Computed values

crystal & symmetry & case & theory & result \\
\hline
indium gallium selenide InGaSe₂ & R3m & free-standing 2D crystal, 4 ML & PBE+D3(BJ) & mean NN distance 2.572 Å; thickness t measured between outermost atomic centres 29.50 Å; mean layer spacing 8.128 Å \\
zirconium oxide ZrO₂ & Pnma & (010) surface plane, 6.0 Å thick & DFT-PBEsol & mean NN distance 1.946 Å; z_max − z_min of the slab's atomic positions 5.274 Å; minimum nearest-neighbour distance 1.942 Å \\
RuCo3Al4 & P4/mmm & (110) surface, 8.1 Å film & DFT-PBEsol & mean NN distance 2.437 Å; z_max − z_min of the slab's atomic positions 6.267 Å; minimum nearest-neighbour distance 2.381 Å \\
scandium aluminum nitride ScAlN₂ & P3m1 & (112̄0) surface plane, 8.3 Å thick & DFT-PBE & mean NN distance 1.913 Å; z_max − z_min of the slab's atomic positions 6.927 Å; minimum nearest-neighbour distance 1.818 Å \\
(0001)-oriented Zr₃CN surface & R3̄ & 21.1 Å thick & DFT-PBEsol & mean NN distance 2.227 Å; z_max − z_min of the slab's atomic positions 19.57 Å; minimum nearest-neighbour distance 2.086 Å \\
Al₂SeS & P3m1 & free-standing 2D crystal, 4 ML & PBE+D3(BJ) & mean NN distance 2.382 Å; thickness t measured between outermost atomic centres 28.69 Å; mean layer spacing 7.928 Å \\
NiAs-type PtSb & P63/mmc & (10-10) surface, 7.3 Å film & DFT-PBE & mean NN distance 2.737 Å; z_max − z_min of the slab's atomic positions 5.823 Å; minimum nearest-neighbour distance 2.718 Å \\
VOCl & Pmmn & free-standing 2D crystal, 1-layer-thick film & PBE+D3(BJ) & mean NN distance 2.083 Å; thickness t measured between outermost atomic centres 5.189 Å; unit-cell edge length a 3.322 Å; unit-cell edge length b 3.740 Å \\